Pb$_{4}$SnSe$_{5}$ (space group C2/m), (110) facet, 8.1 Å thick film by r²SCAN → electron affinity 3.58 eV
Mn2Pt3Ni5 (space group P4/mmm) by HSE (remark: doubtful: it includes the strain energy of another functional's geometry) → formation energy -0.22 eV/atom
AgSb2Te4 (space group R-3m) by rVV10 → volume 31.3 Å³/atom
SnC (space group R-3m), (11-20) surface, 7.1 Å film by r²SCAN → density of states within about 0.2 eV of the Fermi level 0.158 states/eV per atom
Co$_{2}$NiTe$_{6}$ (space group P$\bar{3}$1m) by rVV10 → formation energy -0.16 eV/atom
ScCrAs$_{2}$ (space group R$\bar{3}$m) by HSE → theoretical band gap 0.00 eV
Au$_{3}$CuIn (space group P2$_{1}$/c), (001) facet, 12.5 Å thick film by r²SCAN → surface energy 0.94 J/m2
ordered Cd$_{0.25}$Mg$_{0.25}$Hg$_{0.5}$S$_{0.75}$Se$_{0.25}$ (space group Pm) by PET-OMat-S+D3(BJ) (machine-learned potential) → volume 25.6 Å³/atom